Within HSE06, a Si vacancy near the SiO2 interface on both polar faces of 4H-SiC (model 3) (Si-terminated (0001) 4H-SiC/SiO2 interface 1, site 5.8 Å from it on the 4H-SiC side, bonded to 4 C) (remark: one site in one model; the defect moves or rebonds away from this site; includes a wider rearrangement of the stack; this method missed its lab check) is found to have a fixed-geometry +1 → 0 level above the valence-band edge of 4H-SiC of 2.60 eV, an E(q = 0, geometry of q = +1) − E(q = 0, relaxed geometry) of 0.54 eV, a fixed-geometry 0 → +1 level above the valence-band edge of 4H-SiC of 1.50 eV, an E(q = +1, geometry of q = 0) − E(q = +1, relaxed geometry) of 0.56 eV and a configuration-coordinate difference ΔQ between the +1 and 0 charge states of 2.1 amu^½ Å.